Simulation summary

Within r2SCAN+rVV10, the (001) facet of C2H2AgClN2S2 (space group P212121, orthorhombic) (S termination above Ag, from the bulk band edges) is found to have a valence band maximum below the vacuum level of 6.03 eV.

Within HSE06 hybrid DFT, the (10-14) surface of RbGdSe2 (space group R-3m) (ending in Se over RbGd, from the bulk band edges) is found to have a valence band maximum below the vacuum level of 5.03 eV.

Within r2SCAN meta-GGA, the (100) facet of Ba3GeMgN4 (space group Pnna, orthorhombic) (2 Ba termination above 2 N and 2 N, from the bulk band edges) (remark: The ionisation energy lies outside the usual range, so it may be wrong) is found to have a valence band maximum below the vacuum level of 1.37 eV.

The (100) facet of indium aluminum nitride (InAl2N3) (space group Cmc21, orthorhombic) (Al termination above N, from the bulk band edges) was studied in HSE06 hybrid DFT, where its valence band maximum below the vacuum level equals 6.46 eV.

Within HSE06 hybrid DFT, the (110) facet of magnesium vanadium oxide (MgV2O4) (space group I41/a, tetragonal) (a half-occupied layer of Mg termination above V2O4, pattern: 2 of 2 that end so, from the bulk band edges) is found to have a valence band maximum below the vacuum level of 5.04 eV.

Within r2SCAN+rVV10, the (100) facet of C12H8Cl2CoN4S2 (space group P-1, triclinic) (H termination above Cl, a half-occupied layer of C, H, C, CS (out of C2HS), 2 C, N, a half-occupied layer of H and CHN, from the bulk band edges) is found to have a valence band maximum below the vacuum level of 4.84 eV.

Within HSE06 hybrid DFT, the (0001) facet of silver ruthenium oxide (AgRuO3) (space group R-3, rhombohedral) (Ag termination above 3 O, from the bulk band edges) is found to have a valence band maximum below the vacuum level of 5.66 eV.

Within r2SCAN meta-GGA, the (110) facet of O11P4Sn (space group Cmce, orthorhombic) (O (out of PO2) termination above PO (out of PO2) and PO2, from the bulk band edges) is found to have a valence band maximum below the vacuum level of 7.94 eV.

The (010) facet of hafnium vanadium oxide (HfVO4) (space group C2/m, monoclinic) (HfVO4 termination above HfVO4, from the bulk band edges) was studied in HSE06 hybrid DFT, where its valence band maximum below the vacuum level equals 6.66 eV.

The (10-1) facet of barium bismuth oxide (Ba2BiO4) (space group P1, triclinic) (a half-occupied layer of BiO2 termination above Ba, from the bulk band edges) was studied in HSE06 hybrid DFT, where its valence band maximum below the vacuum level equals 3.32 eV.

Within r2SCAN meta-GGA, the (21-34) facet of yttrium indium oxide (Y3InO6) (space group R-3, rhombohedral) (Y2O2 termination above O, from the bulk band edges) is found to have a valence band maximum below the vacuum level of 5.53 eV.

Within HSE06 hybrid DFT, the (010) facet of C14H18Cu2N2O14 (space group P-1, triclinic) (H (out of HO) termination above CH (out of CuCHO), 2 H, C, HO2N, 2 H, ON (out of HO2N), C, a half-occupied layer of H and CuCHO, from the bulk band edges) is found to have a valence band maximum below the vacuum level of 6.67 eV.

Within HSE06 hybrid DFT, the (100) facet of lanthanum molybdenum oxide (LaMoO4) (space group Cmcm, orthorhombic) (LaMoO4 termination above LaMoO4, from the bulk band edges) is found to have a valence band maximum below the vacuum level of 4.95 eV.

Within r2SCAN+rVV10, the (110) surface of Hg3CdS4 (space group I-42m) (ending in Hg2S2 over HgCdS2, from the bulk band edges) is found to have a valence band maximum below the vacuum level of 5.99 eV.

The (101) surface of In4(P2S6)3 (space group P21/c) (ending in 2 S (out of In2P2S6) over PS3 (out of InP2S6), InPS3 (out of InP2S6), In2P2S4 (out of In2P2S6) and InP2S6, from the bulk band edges) was studied in HSE06 hybrid DFT, where its valence band maximum below the vacuum level equals 6.92 eV.

The (11-20) facet of BaO4SiZn (space group P63, hexagonal) (a half-occupied layer of Ba termination above O, from the bulk band edges) was studied in HSE06 hybrid DFT, where its valence band maximum below the vacuum level equals 5.97 eV.